Calculated properties

r2SCAN ΔSCF on HSE06 geometries run on SiO2/4H-SiC stack with (0001) and (000-1) interfaces (model 2), Si atom (bonded to 4 C at 1.84 to 1.92 Å; 1.8 Å from the defect's centre; 1.3 Å into the 4H-SiC from the interface at the C face (000-1) of 4H-SiC) at a C dangling bond (backed by three Si) (charge 0; spin moment 1 μB; 0.9 Å into the 4H-SiC from the interface at the C face (000-1) of 4H-SiC) in a stack (remark: atoms' shifts narrowly missed their lab check; one small model of the interface; the mean of any spin-split line; the frozen core made Si's shifts 12% too large in test molecules) finished: Si 2p XPS chemical shift from the mean binding energy in the defect-free 4H-SiC interior = -0.05 eV
HSE06 ΔSCF run on SiO2 on Si(001) under 1.5% biaxial tension, Si atom (bonded to 4 Si at 2.36 to 2.43 Å; 0.5 Å into the Si from the interface) in a stack (remark: atoms' shifts narrowly missed their lab check; one small model of the interface; the frozen core made Si's shifts 12% too large in test molecules) finished: Si 2p core-electron binding energy shift (ΔCEBE), with the average inside the silicon set to zero = 0.07 eV
PBEsol ΔSCF on r2SCAN geometries run on diamond cubic Si (Fd-3m), Os on Si's site, charge 0, atom: Si with 1 Os at 2.32 Å and 3 Si at 2.37 Å, 2.3 Å from the defect (remark: such values missed their lab check; one k-point can split like atoms by about 0.3 eV; the frozen core may make Si's shifts 10 to 20% too large) finished: Si 2p core-level shift relative to the perfect crystal = -0.19 eV
PBEsol ΔSCF on r2SCAN geometries run on 4H-SiC (P63mc), Cl on C's site next to interstitial H, 4H polytype, charge 0, on the C site with 4 Si at 1.88 to 1.90 Å, atom: Si with 3 C at 1.85 Å and 3 Si at 2.48 to 2.50 Å, 2.6 Å from the defect (remark: such values missed their lab check; the frozen core may make Si's shifts 10 to 20% too large) finished: Si 2p XPS chemical shift vs. the equivalent site in the defect-free crystal = -0.96 eV, Si 2p BE shift referenced to the mean over Si sites in the pristine host = -0.98 eV
r2SCAN ΔSCF run on β-Si3N4 (P63/m), O on N's site next to Si on N's site, charge -2, on the N site with 3 Si at 1.73 to 1.74 Å, atom: Si with 4 Si at 2.17 to 2.67 Å and 1 N at 2.75 Å, part of the defect (remark: such values missed their lab check; the frozen core may make Si's shifts 10 to 20% too large) finished: Si 2p core-level shift relative to the perfect crystal = -5.46 eV, Si 2p initial-state CLS vs. defect-free bulk = -4.63 eV, ΔEB(Si 2p) due to final-state effects (vs. the pristine host) = -0.83 eV
r2SCAN ΔSCF run on quartz (silica) (P3_221, No. 154), F on the O site (F_O), charge -1, atom: Si with 3 O at 1.67 to 1.74 Å, 1 F at 1.72 Å and 1 Si at 2.41 Å, 1.2 Å from the defect (remark: such values missed their lab check; the frozen core may make Si's shifts 10 to 20% too large) finished: Si 2p core-level shift relative to the perfect crystal = -1.93 eV, Si 2p initial-state CLS vs. defect-free bulk = -1.37 eV, ΔEB(Si 2p) due to final-state effects (vs. the pristine host) = -0.56 eV
r2SCAN ΔSCF on HSE06 geometries run on HfO2 on SiO2 (both amorphous), Si atom (bonded to 4 O at 1.58 to 1.77 Å; 2.4 Å from the defect's centre; 5.3 Å into the amorphous SiO2 from the interface) at interstitial H (charge +1; 5.7 Å into the amorphous SiO2 from the interface) in a stack (remark: atoms' shifts narrowly missed their lab check; one small model of the interface; the frozen core made Si's shifts 12% too large in test molecules) finished: Si 2p binding energy shift relative to the average inside the defect-free amorphous SiO2 = 1.68 eV
PBEsol ΔSCF on HSE06 geometries run on nitrided SiO2 on Si0.75Ge0.25(110) strained to Si, Si atom (bonded to 4 O at 1.60 to 1.63 Å; 6.2 Å into the amorphous SiO2 from the interface) in a stack (remark: atoms' shifts narrowly missed their lab check; one small model of the interface; the frozen core made Si's shifts 12% too large in test molecules; includes this model's interface dipole) finished: Si 2p BE shift (reference: mean peak position inside the Si0.75Ge0.25) = 3.67 eV, Si 2p BE shift due to initial-state effects, relative to the average BE inside the Si0.75Ge0.25 = 1.28 eV, core-hole screening contribution to the Si 2p shift with respect to the average line in the interior of the Si0.75Ge0.25 = 2.39 eV